Calculated properties

When orthorhombic ZrTi$_2$Te [Cmcm] is calculated with r2SCAN, the second-order elastic constant C$_{11}$ is 139 GPa, the second-order elastic constant C$_{12}$ is 70.8 GPa, the second-order elastic constant C$_{13}$ is 129 GPa, the second-order elastic constant C$_{22}$ is 187 GPa, the second-order elastic constant C$_{23}$ is 85.1 GPa and the second-order elastic constant C$_{33}$ is 143 GPa.

When triclinic Fe$_{23}$O$_{25}$ [P$\bar{1}$] is calculated with r2SCAN+U, the second-order elastic constant C$_{11}$ is 287 GPa, the second-order elastic constant C$_{12}$ is 133 GPa, the second-order elastic constant C$_{13}$ is 112 GPa, the second-order elastic constant C$_{22}$ is 271 GPa, the second-order elastic constant C$_{23}$ is 122 GPa and the second-order elastic constant C$_{33}$ is 250 GPa.